First-principles data

Crystal, Space group, System, Theory, Remark, Result, measured
titanium nitride, -, -, GFN1-xTB (tight binding), without LO-TO splitting, maximum zone-center phonon frequency (no LO-TO splitting) 286 cm^-1, -
HoCo2As2, P4/nmm, -, PBE, -, volume 16 A^3/atom, -
WTaSe2Te2, P-6m2, -, rev-vdW-DF2, doubtful: it includes the strain energy of another functional's geometry, E_f -0.3 eV/atom, -
copper, -, -, r2SCAN, -, average DOS within approximately ±0.2 eV of the Fermi level 0.284 states/eV per atom; average band velocity magnitude at E_F 11.64 10⁵ m/s, -
InAl2As3, P3m1, -, PBEsol+D3, -, hole effective mass m_h* harmonically averaged over directions 0.172 m_0, -
NiAs-type chromium arsenide, -, -, PBEsol, -, computed band gap E_g 0.0 eV, "CrAs (MnP type, Pnma): band gap 0 eV (a metal, no gap)"
Bi3AlO6, R3, -, PBE, doubtful, hole effective mass m_h* harmonically averaged over directions 1.796 m_0, -
BiScAl2O6, I-42m, -, PBEsol, without LO-TO splitting, maximum zone-center phonon frequency (no LO-TO splitting) 761 cm^-1, -
WSnS3Se, P3m1, -, PET-OMAD-S (machine-learned potential), doubtful: it includes the strain energy of another functional's geometry, E_f -0.4 eV/atom, -
Ta3VTe8, P3m1, -, PBEsol, doubtful: it includes the strain energy of another functional's geometry, E_f -0.3 eV/atom, -
chalcopyrite-type zinc germanium phosphide, -, -, PBEsol, -, wavenumber of the lowest-lying optical phonon at the Brillouin zone centre (negative if imaginary) 92.66 cm^-1, -
Pb2ZrRuO6, Fm-3m, -, r2SCAN, -, ρ 8.796 g cm⁻³; mean nearest-neighbour distance 2.160 Å; lattice parameter a 8.096 Å; avg. NN distance at the Ru site (6 neighbors) 1.972 Å, -
Al4PAs3, Amm2, +1.5% biaxial strain in the (001) plane, GFN1-xTB (tight binding), -, volume 22 A^3/atom, -
Y2GeSiO7, Cm, +0.75% biaxial strain in the (010) plane, PBE, -, distance from germanium to the furthest atom in its first coordination sphere 1.772 Å; (010) out-of-plane strain -0.808 %, -
In2Ga2SSe3, P3m1, -1% biaxial strain in the (0001) plane, PBE+D3(BJ), doubtful, c-axis length 16.36 Å, -
tellurium dibromide, P4_2/mnm, -, r2SCAN+D3(BJ), -, computed band gap E_g 1.0 eV, -